Task: estimate the r²SCAN result for Mn3Co2 (R-3m).
Answer: mean Bader effective charge QB of Mn 0.29 e and mean Bader effective charge QB of Co -0.44 e

Task: estimate the r2SCAN+rVV10 result for Ba3Sr2Au4Zn2 (P-3m1).
Answer: mean Bader effective charge QB of Ba 1.25 e, mean Bader effective charge QB of Sr 0.98 e, mean Bader effective charge QB of Au -1.40 e and mean Bader effective charge QB of Zn -0.06 e

Task: estimate the r²SCAN result for BaSiB2Se6 (P1).
Answer: mean Bader effective charge QB of Ba 1.52 e, mean Bader effective charge QB of Si 2.16 e, mean Bader effective charge QB of B 0.80 e and mean Bader effective charge QB of Se -0.88 e

Task: estimate the r²SCAN result for Zr8Ag (I4/mmm).
Answer: mean Bader effective charge QB of Zr 0.16 e and mean Bader effective charge QB of Ag -1.31 e

Q: What does r²SCAN give for Rh2AuZn9 (P4/mmm)?
A: The mean Bader effective charge QB of Rh is -0.68 e, the mean Bader effective charge QB of Au is -0.86 e and the mean Bader effective charge QB of Zn is 0.25 e.

Q: What does r2SCAN+U give for Fe(TeO3)F (P2_1/c)?
A: The mean Bader effective charge QB of Fe is 2.02 e, the mean Bader effective charge QB of Te is 2.46 e, the mean Bader effective charge QB of O is -1.23 e and the mean Bader effective charge QB of F is -0.78 e.

Task: estimate the r²SCAN result for ScRhIn4Ga (P4/mmm).
Answer: mean Bader effective charge QB of Sc 1.40 e, mean Bader effective charge QB of Rh -1.00 e, mean Bader effective charge QB of In 0.05 e and mean Bader effective charge QB of Ga -0.59 e

Q: What does r2SCAN+rVV10 give for HgAu2Cl8 (C2/c)?
A: The mean Bader effective charge QB of Hg is 0.95 e, the mean Bader effective charge QB of Au is 0.86 e and the mean Bader effective charge QB of Cl is -0.33 e.

Q: What does r²SCAN give for V4Mn2Ga3C3 (C2/c)?
A: The mean Bader effective charge QB of V is 1.25 e, the mean Bader effective charge QB of Mn is 0.76 e, the mean Bader effective charge QB of Ga is -0.51 e and the mean Bader effective charge QB of C is -1.67 e.

Task: estimate the r²SCAN result for Sc5Sn2Bi (I4/mcm).
Answer: mean Bader effective charge QB of Sc 1.25 e, mean Bader effective charge QB of Sn -1.97 e and mean Bader effective charge QB of Bi -2.01 e

Q: What does r²SCAN give for BaRh6Ga12 (R-3m)?
A: The mean Bader effective charge QB of Ba is 1.27 e, the mean Bader effective charge QB of Rh is -0.91 e and the mean Bader effective charge QB of Ga is 0.35 e.

Q: What does r2SCAN+rVV10 give for K2Ag2GeSe4 (Fddd)?
A: The mean Bader effective charge QB of K is 0.82 e, the mean Bader effective charge QB of Ag is 0.26 e, the mean Bader effective charge QB of Ge is 0.97 e and the mean Bader effective charge QB of Se is -0.78 e.

Q: What does r²SCAN give for Cu2O (Fd-3m)?
A: The mean Bader effective charge QB of Cu is 0.59 e and the mean Bader effective charge QB of O is -1.17 e.

Q: What does r²SCAN give for Sc3CS2 (Immm)?
A: The mean Bader effective charge QB of Sc is 1.72 e, the mean Bader effective charge QB of C is -2.21 e and the mean Bader effective charge QB of S is -1.48 e.

Task: estimate the r2SCAN+rVV10 result for Ba5As9 (Fdd2).
Answer: mean Bader effective charge QB of Ba 1.33 e and mean Bader effective charge QB of As -0.74 e

Q: What does r2SCAN+rVV10 give for Ca6IrSb2 (P-62m)?
A: The mean Bader effective charge QB of Ca is 1.29 e, the mean Bader effective charge QB of Ir is -3.36 e and the mean Bader effective charge QB of Sb is -2.19 e.

Q: What does r²SCAN give for Sc4IrGa3 (P4/mmm)?
A: The mean Bader effective charge QB of Sc is 1.46 e, the mean Bader effective charge QB of Ir is -1.95 e and the mean Bader effective charge QB of Ga is -1.30 e.

Q: What does r²SCAN give for ThRuAsN (P4/nmm)?
A: The mean Bader effective charge QB of Th is 2.36 e, the mean Bader effective charge QB of Ru is -0.21 e, the mean Bader effective charge QB of As is -0.44 e and the mean Bader effective charge QB of N is -1.71 e.

Task: estimate the r²SCAN result for CrCo2Ir (Cmcm).
Answer: mean Bader effective charge QB of Cr 0.90 e, mean Bader effective charge QB of Co 0.06 e and mean Bader effective charge QB of Ir -1.03 e

Task: estimate the r²SCAN result for copper(I) vanadate (Cu3VO4) (I-42m).
Answer: mean Bader effective charge QB of Cu 0.83 e, mean Bader effective charge QB of V 2.12 e and mean Bader effective charge QB of O -1.15 e

Task: estimate the r²SCAN result for TaNb4Al (C2/m).
Answer: mean Bader effective charge QB of Ta -0.10 e, mean Bader effective charge QB of Nb 0.08 e and mean Bader effective charge QB of Al -0.23 e

Task: estimate the r²SCAN result for Ca2ZnMoO6 (P2_1/c).
Answer: mean Bader effective charge QB of Ca 1.61 e, mean Bader effective charge QB of Zn 1.40 e, mean Bader effective charge QB of Mo 2.85 e and mean Bader effective charge QB of O -1.25 e

Task: estimate the r2SCAN+rVV10 result for CsAgHfS3 (P2_1/m).
Answer: mean Bader effective charge QB of Cs 0.82 e, mean Bader effective charge QB of Ag 0.28 e, mean Bader effective charge QB of Hf 2.24 e and mean Bader effective charge QB of S -1.11 e

Task: estimate the r²SCAN result for strontium nitrate (Sr(NO3)2) (Fdd2).
Answer: mean Bader effective charge QB of Sr 1.74 e, mean Bader effective charge QB of N 0.92 e and mean Bader effective charge QB of O -0.60 e